Simulation summary

r²SCAN predicts that Sc2CrCu9 (P4/mmm) has a mean density of states in a window of roughly ±0.4 eV centred on EF of 0.527 states/eV per atom, a spin polarisation near the Fermi level of -2.23 % and a largest local magnetic moment (spin contribution) of 3.608 Bohr magnetons.
HSE12s gives Ti2NbVO8F2 (Cm) a theoretical Eg^dir of 4.121 eV.
DFT-LDA predicts that SrPd2AsP3 (Imm2) (+0.8% (010) biaxial strain) has a V/N of 19.8 Å3/atom.
r2SCAN+D3(BJ) gives BaBiTe2F (C2/m) a theoretical Eg^dir of 0.962 eV.
MACE-MPA-0 (machine-learned potential) gives W4Ru2CoCu (Amm2) (+1% uniaxial strain parallel to [001]) a strain-induced change in total energy of 1.119 meV atom⁻¹ and an applied uniaxial stress (σ > 0 for tension) of 2.491 GPa.
r²SCAN predicts that Ni2Au3CuSn6 (P-31c) (under an applied pressure of 8 GPa) has a relative volume change of -6.282 %.
r²SCAN predicts that Ti7FeN2 (Fm-3m) (remark: not the ground state) has a single-crystal elastic constant C44 of 104.0 GPa, a largest local magnetic moment (spin contribution) of 2.921 Bohr magnetons, a Poisson's ratio from the Hill-averaged bulk and shear moduli of 0.254, an isotropic aggregate VP of 7.812 km/s, a polycrystalline transverse sound velocity of 4.490 km/s and an elastic Debye temperature θD of 616.0 K.
GAM gives CsCrSO6 (P312) (parallel magnetic moments) a net magnetic moment μ of 0.11 Bohr magnetons per atom.